Simulation summary

α-cristobalite SiO2(101) with 4.9 single silanols per nm², band of the C-O stretch of O bonded to C and Hf (mixed with the Hf-O stretch of O bonded to C and Hf; one mode per cell) at the reacting site after the step O-HfCl3* + tBuOH → O-HfCl2(OtBu)* + HCl (earlier: HfCl4 binds at O-H and loses Cl as HCl), 1.6 nm² cell; GGA-PBEsol (remark: not checked against measurements; the product may have lower forms); IR intensity per cell with the field normal to the surface 84 km/mol
β-Si3N4(0001) with 6.0 NH2/nm² and 6.0 NH/nm², band of the Hf-N stretch of NH2 bonded to Hf (the lower in wavenumber of 2 such; one mode per cell) at the reacting site before the step N-HfCl(NH2)2* + NH3 → N-Hf(NH2)3* + HCl (earlier: HfCl4 binds at N-H and loses Cl as HCl, then NH3 replaces the grafted group's Cl with NH2, releasing HCl (twice)), 1.5 nm² supercell; rev-vdW-DF2 (remark: not checked against measurements; less sure, as it couples to atoms that were held); IR intensity per cell with the field normal to the surface 14 km/mol
H-passivated Si(100)-2×1 surface made up of H–Si–Si–H dimers, band of the C-H stretch of CH bonded to two C and Ru (4 modes per cell) at the reacting site after the step Si-H* + Ru(EtCp)(dmpd) → Si-Ru(EtCp)* + Hdmpd (dmpd = 2,4-dimethylpentadienyl), 1.2 nm² supercell; r2SCAN+rVV10 (remark: not checked against measurements; the product may have lower forms); IR intensity per cell with the field normal to the surface 1.5 km/mol
Ru(0001) (clean), band of the umbrella of CH3 bonded to three Ru (one mode per cell) at the reacting site after the step InMe3 → InMe2* + Me*, 1.0 nm² supercell; r2SCAN+rVV10 (remark: not checked against measurements; the product may have lower forms); IR intensity per cell with the field normal to the surface 11 km/mol
hydroxylated monoclinic HfO2(-111), with 2.3 terminal OH and 2.3 bridging OH per nm², band of the O-H stretch of OH bonded to Hf (one mode per cell) at the reacting site before the step O-H* + ZnEt2 → O-ZnEt* + C2H6, 1.3 nm² cell; GGA-PBEsol (remark: not checked against measurements); IR intensity per cell with the field normal to the surface 10 km/mol
O/Ir(111) at θ = 1/4 ML, fcc hollow sites, (2×2), band of the Ru-O stretch of O bonded to two Ir and Ru (one mode per cell) at the reacting site after the step RuCp2 → Ru(C5H5)* + C5H5*, 1.0 nm² supercell; rev-vdW-DF2 (remark: not checked against measurements; the product may have lower forms); IR intensity per cell with the field normal to the surface 0.1 km/mol
amorphous InGaZnO4 slab bearing 6.9 OH per square nanometer of surface, band of the antisymmetric C-H stretch of CH3 bonded to N (the higher in wavenumber of 2 such; 2 modes per cell) at the reacting site before the step O-H* + O-SiMe2(NMe2)* → (O)2SiMe2* + HNMe2 (earlier: SiMe2(NMe2)2 binds at O-H and loses NMe2 as HNMe2), 1.2 nm² supercell; GGA-PBEsol (remark: not checked against measurements; one small patch, and a learned potential made the glass; rough, from few k-points); IR intensity per cell summed over both in-plane directions 15 km/mol
OH-terminated α-Al2O3(0001) with 15.3 bridging OH nm⁻², band of the bend of OH bonded to two Al (mixed with the Si-O stretch of O bonded to two Al and Si; the 2nd highest in wavenumber of 3 such; one mode per cell) at the reacting site before the step O-SiMe3* + Al2Me6 → O-Al2Me5* + SiMe4 (earlier: SiMe3(NMe2) binds at O-H and loses NMe2 as HNMe2), 1.4 nm² supercell; r2SCAN+rVV10 (remark: not checked against measurements); IR intensity per cell with the field normal to the surface 44 km/mol